Computed values

We ran r2SCAN and r2SCAN+rVV10 on NaBaBi [P-62m] (remark: signs depend on the cell's orientation) and found that its electronic EO coefficient r11^el is -2.14 pm/V.

When AsP2O7 [P1] is calculated with r²SCAN (remark: signs depend on the cell's orientation), the electronic EO coefficient r11^el is 0.88 pm/V, the electronic EO coefficient r31^el is 1.84 pm/V, the electronic EO coefficient r53^el is 1.81 pm/V, the electronic EO coefficient r21^el is 0.51 pm/V, the electronic EO coefficient r43^el is 0.47 pm/V and the electronic EO coefficient r33^el is -0.28 pm/V.

When Sr2Cu2SeSF2 [P4mm] is calculated with r²SCAN (remark: signs depend on the cell's orientation), the electronic EO coefficient r51^el is 0.00 pm/V, the electronic EO coefficient r33^el is -0.17 pm/V and the electronic EO coefficient r13^el is 0.00 pm/V.

We ran r²SCAN on BeZnSn2As4 [I-4] (remark: signs depend on the cell's orientation) and found that its electronic EO coefficient r63^el is -2.27 pm/V, its electronic EO coefficient r41^el is -2.35 pm/V, its electronic EO coefficient r51^el is 0.56 pm/V and its electronic EO coefficient r13^el is 0.54 pm/V.

We ran r²SCAN on GaAl2(PO4)3 [C2] (remark: signs depend on the cell's orientation) and found that its electronic EO coefficient r12^el is -0.37 pm/V, its electronic EO coefficient r41^el is -0.16 pm/V, its electronic EO coefficient r61^el is -0.38 pm/V, its electronic EO coefficient r63^el is -0.16 pm/V, its electronic EO coefficient r52^el is -0.15 pm/V and its electronic EO coefficient r22^el is 0.33 pm/V.

We ran r²SCAN on Ca2MgAsP [Cmc21] (remark: signs depend on the cell's orientation) and found that its electronic EO coefficient r23^el is 0.54 pm/V, its electronic EO coefficient r42^el is 0.54 pm/V, its electronic EO coefficient r33^el is 0.05 pm/V, its electronic EO coefficient r13^el is -0.19 pm/V and its electronic EO coefficient r51^el is -0.19 pm/V.

When RhNbO4 [I4_1md] is calculated with r²SCAN (remark: signs depend on the cell's orientation), the electronic EO coefficient r51^el is 2.17 pm/V, the electronic EO coefficient r33^el is 1.06 pm/V and the electronic EO coefficient r13^el is 2.23 pm/V.

When MoO3 [Pna21] is calculated with r²SCAN (remark: signs depend on the cell's orientation), the electronic EO coefficient r33^el is 1.04 pm/V, the electronic EO coefficient r13^el is -0.13 pm/V, the electronic EO coefficient r23^el is -0.34 pm/V, the electronic EO coefficient r42^el is -0.25 pm/V and the electronic EO coefficient r51^el is -0.08 pm/V.

We ran r²SCAN on zinc oxide [F-43m] (remark: signs depend on the cell's orientation) and found that its electronic EO coefficient r41^el is 4.10 pm/V.

When Al5As2PSe3 [Pmm2] is calculated with r²SCAN (remark: signs depend on the cell's orientation), the electronic EO coefficient r51^el is 1.48 pm/V, the electronic EO coefficient r23^el is -1.67 pm/V, the electronic EO coefficient r42^el is -1.66 pm/V, the electronic EO coefficient r13^el is 1.47 pm/V and the electronic EO coefficient r33^el is 0.43 pm/V.

When Sb2TeS2 [R3m] is calculated with r2SCAN and r2SCAN+rVV10 (remark: signs depend on the cell's orientation), the electronic EO coefficient r51^el is -3.67 pm/V, the electronic EO coefficient r22^el is -5.22 pm/V, the electronic EO coefficient r33^el is -2.91 pm/V and the electronic EO coefficient r13^el is -1.90 pm/V.

We ran r²SCAN on Ga3AlP4 [I-42m] (remark: signs depend on the cell's orientation) and found that its electronic EO coefficient r63^el is 1.76 pm/V and its electronic EO coefficient r41^el is 1.76 pm/V.

We ran r²SCAN on α-cristobalite germanium dioxide (remark: signs depend on the cell's orientation) and found that its electronic EO coefficient r41^el is 0.00 pm/V.

We ran r²SCAN on indium monosulfide [R3m] (remark: signs depend on the cell's orientation) and found that its electronic EO coefficient r33^el is 3.16 pm/V, its electronic EO coefficient r22^el is 0.70 pm/V, its electronic EO coefficient r51^el is 1.37 pm/V and its electronic EO coefficient r13^el is 1.55 pm/V.

We ran r2SCAN and r2SCAN+rVV10 on InAl3Sb4 [P-43m] (remark: signs depend on the cell's orientation) and found that its electronic EO coefficient r41^el is -3.02 pm/V.

When InGa2N3 [Cmc2_1] is calculated with r²SCAN (remark: signs depend on the cell's orientation), the electronic EO coefficient r33^el is 0.07 pm/V, the electronic EO coefficient r13^el is 0.05 pm/V, the electronic EO coefficient r23^el is -0.28 pm/V, the electronic EO coefficient r51^el is 0.05 pm/V and the electronic EO coefficient r42^el is -0.28 pm/V.